With DFT (r2SCAN), we obtain for orthorhombic Ag2Ga (Cmc2_1, #36) a ⟨V_Bader⟩(Ag) of 17.8 Å3 and a ⟨V_Bader⟩(Ga) of 15.2 Å3.
Calculations on monoclinic CsGaHP3O10 (P2/c, #13) with DFT (r2SCAN) yield a ⟨V_Bader⟩(Cs) of 37.2 Å3, a ⟨V_Bader⟩(Ga) of 6.6 Å3, a ⟨V_Bader⟩(H) of 1.1 Å3, a ⟨V_Bader⟩(P) of 2.8 Å3 and a ⟨V_Bader⟩(O) of 16.5 Å3.
Calculations on SrMg3Rh (P21/m) with DFT (r2SCAN) yield a ⟨V_Bader⟩(Sr) of 20.9 Å3, a ⟨V_Bader⟩(Mg) of 18.2 Å3 and a ⟨V_Bader⟩(Rh) of 46.7 Å3.
With r²SCAN+rVV10, we obtain for C7H3NO5W (P21/c) a ⟨V_Bader⟩(W) of 13.2 Å3, a ⟨V_Bader⟩(C) of 11.1 Å3, a ⟨V_Bader⟩(O) of 19.2 Å3, a ⟨V_Bader⟩(N) of 18.6 Å3 and a ⟨V_Bader⟩(H) of 6.3 Å3.